First-principles data

crystal, case, method, remark, "surface excess energy per unit area relative to the parent crystal, averaged over both sides [J/m^2]", excess energy over the monoclinic bulk crystal (space group P21/c) [meV per cation]
isolated slab with 8 metal-atom layers built from bulk ferroelectric Pca21 Hf0.5Zr0.5O2 in the (001) orientation, "polar axis c, Hf and Zr in alternate planes, in-plane lattice relaxed, with areas as cut, bare, faces named by its polarization as cut", r²SCAN+rVV10, "not checked against measurements; the film left that phase as it relaxed, and what it became depends on the search", 1.641, 378.0